Calculated properties

formula	symmetry	system	method	remark	theoretical E<sub>g</sub> [eV]	lab value
NiTa<sub>2</sub>O<sub>6</sub>	Pbcn, No. 60	-	r2SCANh	-	3.84	-
Ta<sub>2</sub>Ru<sub>4</sub>ZnSn	P4/mmm, No. 123	-	HSE06	-	0.18	-
CdZnS<sub>2</sub>	P-4m2, No. 115	-	HSE06	-	2.58	-
BeWO<sub>4</sub>	F-43m, No. 216	-	HSE06	-	6.40	-
LiNbIr<sub>6</sub>	Fm-3m, No. 225	-	HSE06	-	0.00	-
AgGa<sub>2</sub>AsP<sub>4</sub>	I-42m, No. 121	-	an optimally tuned hybrid with spin-orbit coupling	-	1.35	-
(NOF2)(BF4)	P1	-	HSE06	-	4.06	-
Ge3SiS8	Cc	-	optB86b-vdW	-	1.55	-
RbZnBrCl<sub>2</sub>	Pnma, No. 62	-	r2SCAN	-	3.63	-
Cs<sub>2</sub>HgZn<sub>2</sub>SiTe<sub>6</sub>	C2/c, No. 15	-	HSE06	-	1.61	-
Cs<sub>8</sub>Rb<sub>2</sub>Hf<sub>5</sub>O<sub>2</sub>F<sub>30</sub>	P-1, No. 2	-	HSE06	-	5.79	-
SmInS3	Pmc21	-	HSE06+D3	4f levels left out	2.20	-
Cs2RbGaOS2	P21/c	-	DD-r2SCANH with spin-orbit coupling	-	5.01	-
ScNb<sub>3</sub>O<sub>6</sub>	P6<sub>3</sub>22, No. 182	start: r²SCAN	GW (G₀W₀@r2SCAN)	-	2.04	-
ScGaTi<sub>2</sub>TaSbO<sub>12</sub>	Cm, No. 8	-	HSE06	-	3.93	-
YMnAsO<sub>6</sub>	P312, No. 149	-	HSE06	-	4.38	-
Cs<sub>3</sub>InV<sub>2</sub>O<sub>8</sub>	P-3m1, No. 164	-	HSE06	-	5.06	-
Mn5Pt7	Pmmm	-	r2SCAN	-	0.00	-
Bi<sub>3</sub>TaO<sub>7</sub>	Cmcm, No. 63	-	r2SCANh	-	3.11	-
Pb<sub>15</sub>Ti<sub>16</sub>SnO<sub>48</sub>	P4mm, No. 99	-	HSE06	-	2.72	-
NaCuSiS3	Cc	-	r2SCAN	-	2.48	-
Ba2AgP	Fm-3m	-	HSE06	-	0.61	-
Ga2(CN2)3	R-3c	-	HSE06	-	3.07	-
CuGaGeSiAsP<sub>3</sub>	P1, No. 1	-	an optimally tuned hybrid with spin-orbit coupling	-	1.34	-
TlAgGeTe<sub>3</sub>	Cmcm, No. 63	non-spin-polarized	r2SCAN	-	0.00	-
RbAgCdTe2	Pnma	-	HSE06+D3	-	1.28	-
SiSe<sub>2</sub>	I-42d, No. 122	-	HSE06	-	3.44	SiSe2 (phase not stated): band gap = 2.4 eV
Sr(NO<sub>3</sub>)<sub>2</sub>	Pa-3, No. 205	-	HSE06	-	5.98	-
CdSbP	P4<sub>1</sub>, No. 76	-	HSE06	-	1.13	-
ZnGa4ON4	P63mc	-	HSE06	-	2.64	-
RuOsTe<sub>2</sub>S<sub>2</sub>	Pc, No. 7	-	optB86b-vdW	-	0.05	-
Nb2VMoSe6	P63/mcm	-	r2SCAN	-	0.32	-